Computed values

rhombohedral AlGaO3 (space group R3c) | DFT-LDA (remark: doubtful: it includes the strain energy of another functional's geometry) | energy difference ΔE with respect to the R32 ordered configuration -8.460 meV per atom